PBEsol+DMFT run on Zr2Ti2N3 (C2/m) finished: largest lasting moment of a d shell in the paramagnet = 0.080 μB, largest instantaneous moment of a d shell = 1.481 μB, mass enhancement of the quasiparticles = 1.094
PBEsol+DMFT run on (11-20) Ti2Cr2CN3 surface (R-3m), 7.4 Å thick layer finished: largest lasting moment of a d shell in the paramagnet = 1.027 μB, largest instantaneous moment of a d shell = 2.135 μB, mass enhancement of the quasiparticles = 1.661
PBEsol+DMFT run on (110) CoPd2Al3 surface (P4/mmm), 8.2 Å thick layer finished: largest lasting moment of a d shell in the paramagnet = 0.495 μB, largest instantaneous moment of a d shell = 1.393 μB, mass enhancement of the quasiparticles = 1.482
PBEsol+DMFT run on Sr3HfV2O9 (P-3m1), Cr substituting for V, 1 in 4 finished: largest lasting moment of a d shell in the paramagnet = 2.859 μB, largest instantaneous moment of a d shell = 3.039 μB
PBEsol+DMFT run on BaNiF6, (11-20) slab, approximately 11 Å thick, with Cl on the outermost F sites finished: largest lasting moment of a d shell in the paramagnet = 1.703 μB, largest instantaneous moment of a d shell = 1.807 μB, mass enhancement of the quasiparticles = 1.344
PBEsol+DMFT run on Ta3MnGa2C2 (P3m1), point defect Zr_Ta (site 2 of 3), 1 out of 12 finished: largest lasting moment of a d shell in the paramagnet = 2.355 μB, largest instantaneous moment of a d shell = 2.888 μB
PBEsol+DMFT run on HfRhNi2 (P4/mmm) finished: largest lasting moment of a d shell in the paramagnet = 0.157 μB, largest instantaneous moment of a d shell = 1.188 μB
PBEsol+DMFT run on (100) Cr5Co surface (Cmmm), 5.9 Å thick layer finished: largest lasting moment of a d shell in the paramagnet = 1.291 μB, largest instantaneous moment of a d shell = 2.494 μB, mass enhancement of the quasiparticles = 2.016
PBEsol+DMFT run on Cs2VBr6 (Fm-3m), point defect Pb_V, 1 out of 4 finished: largest lasting moment of a d shell in the paramagnet = 1.121 μB, largest instantaneous moment of a d shell = 1.746 μB
PBEsol+DMFT run on (100) LaNi2BiAs surface (P4/nmm), 4.4 Å thick layer finished: largest lasting moment of a d shell in the paramagnet = 0.131 μB, largest instantaneous moment of a d shell = 1.020 μB, mass enhancement of the quasiparticles = 1.335
PBEsol+DMFT run on Fe2CoAl (F-43m), (110) surface, 6.0 Å film finished: largest lasting moment of a d shell in the paramagnet = 2.335 μB, largest instantaneous moment of a d shell = 2.632 μB
PBEsol+DMFT run on (010) PdNi3 surface (C2/m), 5.2 Å thick layer finished: largest lasting moment of a d shell in the paramagnet = 0.829 μB, largest instantaneous moment of a d shell = 1.040 μB, mass enhancement of the quasiparticles = 3.724
PBEsol+DMFT run on ZrRhGa (P-62m) finished: largest lasting moment of a d shell in the paramagnet = 0.086 μB, largest instantaneous moment of a d shell = 1.228 μB, mass enhancement of the quasiparticles = 1.034
PBEsol+DMFT run on LaPt2PdSi2 (P-3m1) finished: largest lasting moment of a d shell in the paramagnet = 0.023 μB, largest instantaneous moment of a d shell = 0.754 μB, mass enhancement of the quasiparticles = 1.006
PBEsol+DMFT run on (11-20) HCoOCl surface (P6_3mc), 6.6 Å thick layer finished: largest lasting moment of a d shell in the paramagnet = 2.898 μB, largest instantaneous moment of a d shell = 2.917 μB
PBEsol+DMFT run on Ta2NbV3N6 (P-6), point defect v_Ta^{0} (site 2 of 2), 36-atom supercell finished: largest lasting moment of a d shell in the paramagnet = 0.172 μB, largest instantaneous moment of a d shell = 1.717 μB
PBEsol+DMFT run on HfNi2As2 (P-3m1) finished: largest lasting moment of a d shell in the paramagnet = 0.065 μB, largest instantaneous moment of a d shell = 0.992 μB, mass enhancement of the quasiparticles = 1.240
PBEsol+DMFT run on VMnRuZn (F-43m), point defect Hg_Zn, 1 out of 8 finished: largest lasting moment of a d shell in the paramagnet = 2.580 μB, largest instantaneous moment of a d shell = 3.043 μB
PBEsol+DMFT run on La2Fe2P2N (C2/m) finished: largest lasting moment of a d shell in the paramagnet = 0.482 μB, largest instantaneous moment of a d shell = 1.849 μB, mass enhancement of the quasiparticles = 1.416
PBEsol+DMFT run on (100) SrTcO3 surface (C2/m), 12.2 Å thick layer finished: largest lasting moment of a d shell in the paramagnet = 0.052 μB, largest instantaneous moment of a d shell = 1.689 μB
PBEsol+DMFT run on Hf4MnFe3 (P4/mmm) finished: largest lasting moment of a d shell in the paramagnet = 0.519 μB, largest instantaneous moment of a d shell = 1.895 μB, mass enhancement of the quasiparticles = 1.439
PBEsol+DMFT run on Ti4NO (I4_1md) finished: largest lasting moment of a d shell in the paramagnet = 0.106 μB, largest instantaneous moment of a d shell = 1.583 μB, mass enhancement of the quasiparticles = 1.206
PBEsol+DMFT run on Ca2MnPd7P3 (I-4m2) finished: largest lasting moment of a d shell in the paramagnet = 4.123 μB, largest instantaneous moment of a d shell = 4.188 μB
PBEsol+DMFT run on MnHgC4N4S4 (P1), point defect V_N^{0}, 28-atom supercell finished: largest lasting moment of a d shell in the paramagnet = 4.708 μB, largest instantaneous moment of a d shell = 4.740 μB